Pu<sub>4</sub>O<sub>4</sub>ICl<sub>3</sub> (I4mm) was studied in r2SCAN meta-GGA, where its ΔH<sub>f</sub> equals -3.04 eV/atom.
A (010) slab of V<sub>3</sub>WRu<sub>2</sub> (Cmmm) (6.4 Å film) was studied in HSE06 hybrid DFT, where its workfunction equals 4.89 eV.
Within DFT (PBEsol), a (001) slab of VMo<sub>2</sub> (I4/mmm) (9.2 Å film) is found to have a surface energy of 3.92 J/m².
NiAu<sub>4</sub>Cu<sub>2</sub> (I4/mmm) was studied in DFT (PBEsol), where its ΔH<sub>f</sub> equals 0.04 eV/atom.
Sc<sub>2</sub>CuSe (Cmcm) was studied in PET-OMAD-S (machine-learned potential), where its volume per atom equals 18.5 Å³ per atom.
The point defect Sb<sub>Ge</sub> in SrLaAuGe (F-43m) (1 in 8) was studied in DFT (PBEsol), where its density of states within about 0.4 eV of the Fermi energy equals 0.509 states/eV per atom.
Mg<sub>6</sub>TiO<sub>8</sub> (Fm-3m) was studied in ωB97X, where its calculated largest energy gap near the Fermi level equals 10.59 eV and its calculated highest occupied to lowest unoccupied eigenvalue gap equals 10.59 eV.
Within DFT (PBEsol), the point defect V<sub>N</sub>[0] (next to 5 Ta) in Ta<sub>2</sub>MoN<sub>3</sub> (Pmc2<sub>1</sub>) (24-atom cell, from the pure elements) is found to have a defect formation energy of 3.29 eV.
Rh<sub>4</sub>Co<sub>6</sub>NiRu (P-1) was studied in DFT (PBEsol), where its calculated density equals 10.81 g/cm3, its average nearest-neighbor distance equals 2.477 angstrom, its a-axis lattice constant equals 4.437 angstrom, its unit cell dimension b equals 5.175 angstrom, its unit-cell parameter c equals 6.722 angstrom and its average distance from Ni to its 12 nearest neighbors equals 2.595 angstrom.
The point defect Mg<sub>Al</sub> (site 2 of 2) in Ga<sub>2</sub>AlN<sub>3</sub> (Pm) (1 in 8) was studied in r2SCAN meta-GGA (remark: doubtful), where its net spin magnetization integrated over the cell equals 0.464 μB and its highest spin magnetic moment among all atomic sites equals 0.087 μB.
The point defect Ir<sub>Mg</sub> in double perovskite MgLa<sub>2</sub>GeO<sub>6</sub> (1 in 4) was studied in r2SCAN+D3(BJ)-ATM, where its ΔE<sub>sub</sub> equals 8.23 eV.
The point defect Au<sub>i</sub>[0] in CaAuAl (Pnma) (24-atom cell) was studied in r2SCAN+SOC, where its density of states within about 0.4 eV of the Fermi energy equals 0.412 states/eV per atom.
Within DFT (PBEsol), Al<sub>4</sub>N<sub>3</sub>P (P3m1) (remark: without LO-TO splitting) is found to have a maximum zone-center phonon frequency (no LO-TO splitting) of 746 cm-1.
La<sub>5</sub>PAs<sub>4</sub> (Immm) was studied in HSE06 hybrid DFT, where its calculated band-gap energy equals 0.00 eV.
A (010) slab of Sr<sub>2</sub>MgPt<sub>2</sub>Sn<sub>3</sub> (Cm) (4.4 Å film) was studied in DFT (PBEsol), where its surface energy equals 0.93 J/m².
Y<sub>3</sub>PTe<sub>2</sub> (P-3m1) was studied in PET-OMat-S (machine-learned potential), where its incompressibility equals 64 GPa.